Simulation summary

When MgPt6Sn in P4/mmm is calculated with r2SCAN, the unscreened plasma energy of free electrons is 4.41 eV, the lowest plasmon is 19.14 eV, the sunlight absorbed by an opaque piece is 39 %, the daylight through a 10 nm film is 12 %, the width of hyperbolic range is 0.00 eV and the mean interband ε2 from 800 to 2500 nm is 28.